DFT results

DFT (LDA) run on La2BiSbTe2 (P-4m2), neutral Te interstitial, 24-atom cell, from the pure elements (remark: doubtful: it includes the strain energy of another functional's geometry) finished: formation energy = 2.47 eV
CAM-B3LYP run on GaAl4B3N8 (Cm, monoclinic), neutral point defect V_N (site 3 of 8), 32-atom supercell finished: theoretical gap between filled and empty levels = 4.168 eV, net spin moment of the cell = 1 μB, largest spin moment on one atom = 0.064 μB
rVV10 run on HfPt3Se5Te3 (P3m1, trigonal), point defect S_Te (site 2 of 3), site fraction 1/9 finished: density of states within about 0.4 eV of the Fermi level = 0.331 states/eV per atom
hybrid DFT (HSE06) run on Ba3InO (Pm-3m, cubic) finished: formation energy = -1.26 eV/atom
vdW-DF2 run on TiCoSi (P21/m, monoclinic) finished: density of states within about 0.4 eV of the Fermi level = 0.748 states/eV per atom
r²SCAN+D3(BJ)-ATM run on Sr6N2OF3 (C2/m), neutral F vacancy (site 1 of 2), 36-atom cell, from the pure elements (remark: doubtful: it includes the strain energy of another functional's geometry) finished: formation energy = 5.77 eV
hybrid DFT (HSE06) run on Sc3GaN4 (P-43m, cubic) finished: theoretical band gap = 3.29 eV
PET-OMAD-S (machine-learned potential) run on Cd3Hg4ZnTe8 (Pm, monoclinic), neutral point defect Te_Hg (site 2 of 4), 32-atom supercell, referenced to the pure elements finished: formation energy = 1.55 eV
SevenNet-0 (machine-learned potential) run on Nb4Pd5Pt (Amm2, orthorhombic) finished: volume = 16.5 Å³/atom
DFT-PBEsol run on ZrO2 (P42/nmc), Ag substituting for Zr, 1 in 8 finished: net spin moment of the cell = 1 μB, largest spin moment on one atom = 0.274 μB
hybrid DFT (HSE06) run on K2Cd3SnP4 (Cm), (010) surface, 4.3 Å film finished: theoretical band gap = 1.53 eV
hybrid DFT (HSE06) run on Ba2CuO4 (I4/mmm, tetragonal), point defect Au_Cu, site fraction 1/5 (remark: doubtful: the cells may differ in a second way, such as a distortion that only some of them made, so their differences needn't come from the stated change) finished: substitution energy = -0.45 eV
AM05 run on Mg3HgTe4 (P-43m), In substituting for Hg, 1 in 4 (remark: doubtful: it includes the strain energy of another functional's geometry) finished: substitution energy = 0.37 eV
HISS run on In8TeS2Se5, isolated sheet (remark: doubtful) finished: ionization potential = 6.63 eV
DFT (r2SCAN) run on Lu4Zr3O12 (P-1, triclinic), point defect Hf_Zr (site 2 of 2), site fraction 1/6 finished: lattice constant a = 6.261 Å, lattice constant b = 6.283 Å, lattice constant c = 6.435 Å, mean distance from the doped site to its 6 nearest neighbours = 2.106 Å, change in volume per atom = -0.155 %
DFT (r2SCAN) run on ScPd5Ge2 (Immm, orthorhombic) finished: density of states within about 0.4 eV of the Fermi level = 0.430 states/eV per atom
hybrid DFT (HSE06) run on Au5Cu6Zn (Immm, orthorhombic), point defect Hg_Au (site 2 of 3), site fraction 1/15 finished: density of states within about 0.4 eV of the Fermi level = 0.235 states/eV per atom
GAM run on FrAu3Se2 (C2/m) finished: volume = 37.7 Å³/atom
DFT (r2SCAN) run on CrAl5 (C2/c, monoclinic), point defect Ga_Al (next to 9 Al and 3 Cr), site fraction 1/30 finished: substitution energy = 0.33 eV
DFT-PBEsol run on B19′ TiPd, (010) surface plane, 13.6-Å-thick slab finished: surface energy = 2.03 J/m2
DFT (r2SCAN) run on Ca3Zn2Ga (P4/mmm, tetragonal), (110) surface plane, 7.6-Å-thick slab finished: surface energy = 0.78 J/m2
mBEEF run on TiPtSi (P63mc), neutral Si vacancy, 36-atom cell finished: density of states within about 0.4 eV of the Fermi level = 0.434 states/eV per atom
HISS run on Hf6MnZn5 (Immm, orthorhombic), (001) surface plane, 13.7-Å-thick slab finished: theoretical band gap = 0.00 eV
HSE12s run on TaRu, thin (010)-oriented layer, approx. thickness 10 Å, Ni instead of the outermost Ru finished: theoretical band gap = 0.00 eV